crystal  space group  functional  remark  density of electronic states g(E) within roughly 0.4 eV on either side of the Fermi level [states/eV per atom]
IrGa4Al  #140  r2SCAN  doubtful: the average over energy may be far from the value at the Fermi level itself, and can even change the other way  0.339